| Formula | Space group | Case | Method | Energy relative to the C2/m ordering with 25% unlike pairs [meV atom⁻¹] |
|---|---|---|---|---|
| ordered Hf₀.₅Zr₀.₅O₂ | C2/m | C2/m order with 75% unlike pairs | PET-OMAD-S (machine-learned potential) | -0.858 |